Simulation summary

According to r2SCAN+rVV10, C₁₂H₈F₂N₂O₂ (P1̄) has a distance between the nearest hydrogen and oxygen atoms of 1.01 Å, a distance between the nearest hydrogen and nitrogen atoms of 1.02 Å, a distance between the nearest carbon and hydrogen atoms of 1.08 Å, a distance between the nearest carbon and oxygen atoms of 1.24 Å, a distance between the nearest carbon and nitrogen atoms of 1.33 Å and a distance between the nearest carbon and fluorine atoms of 1.35 Å.